Computed values

Q: What does GGA-PBEsol give for U₂W (space group I4/mmm, No. 139)?
A: The near-Fermi-level density of states (DOS, window half-width ≈ 0.2 eV) is 2.238 states/eV per atom and the average Fermi velocity is 2.280 10⁵ m/s.

Task: estimate the LDA (VWN) result for VTaCTe₂ (space group P3m1, No. 156).
Answer: near-Fermi-level density of states (DOS, window half-width ≈ 0.2 eV) 0.387 states/eV per atom

Q: What does GGA-PBEsol give for In₃Ga₂AsSb₄ (space group R3m, No. 160) ((0001) in-plane biaxial strain of +1%, no out-of-plane cell relaxation)?
A: The near-Fermi-level density of states (DOS, window half-width ≈ 0.2 eV) is 0.048 states/eV per atom, the E_strain is 2.032 meV/atom and the avg. in-plane stress (+ = tension) is 1.085 GPa.

Task: estimate the BLYP result for BaCaIrZn6 (space group P3m1).
Answer: near-Fermi-level density of states (DOS, window half-width ≈ 0.2 eV) 0.433 states/eV per atom

Task: estimate the PBEsol+SOC result for ErPt₂Zn₃ (space group P6/mmm, No. 191) (remark: doubtful).
Answer: near-Fermi-level density of states (DOS, window half-width ≈ 0.2 eV) 1.343 states/eV per atom

Q: What does r²SCAN give for Co₄Al₃Ni (space group Immm, No. 71) (keeping the Co₄Pt₃Ni lattice)?
A: The near-Fermi-level density of states (DOS, window half-width ≈ 0.2 eV) is 0.420 states/eV per atom, the spin polarization P close to the Fermi level is -24.45 % and the maximum local spin moment is 1.673 μ_B.

Task: estimate the DFT-LDA result for InHfTi₂N₄ (space group P2/m, No. 10) (+4.5% shear deformation between [001] and [010]).
Answer: near-Fermi-level density of states (DOS, window half-width ≈ 0.2 eV) 0.484 states/eV per atom

Task: estimate the HSE result for TiPdTe₄ (space group Cm, No. 8).
Answer: near-Fermi-level density of states (DOS, window half-width ≈ 0.2 eV) 0.237 states/eV per atom